orthorhombic Ga$_{6}$Ta$_{5}$ (Cmmm, No. 65); DFT-PBEsol; energy of formation -0.1 eV per atom
tetragonal Ag$_{3}$Pt$_{4}$ (I4/mmm, No. 139); DFT-HSE06 (remark: doubtful: it includes the strain energy of another functional's geometry); energy of formation 0.0 eV per atom
trigonal IrLiCsCl$_{6}$ (P312, No. 149); DFT-PBEsol; energy of formation -1.2 eV per atom
triclinic ZnBeSiGeAs$_{4}$ (P1, No. 1); PBEsol+D3(BJ) (remark: doubtful: it includes the strain energy of another functional's geometry); energy of formation -0.1 eV per atom
tetragonal Ag$_{5}$ScAs (P4/mmm, No. 123); DFT-r2SCAN; energy of formation 0.0 eV per atom
Cr2Co8In5Ga (I4/mmm); DFT-r2SCAN; energy of formation 0.1 eV per atom
Ca2ScO3F (P4/nmm); MS-PBEl; energy of formation -3.2 eV per atom
tetragonal Ni$_{2}$Ir$_{5}$Fe$_{2}$Si (P4/mmm, No. 123); OFR2; energy of formation 0.0 eV per atom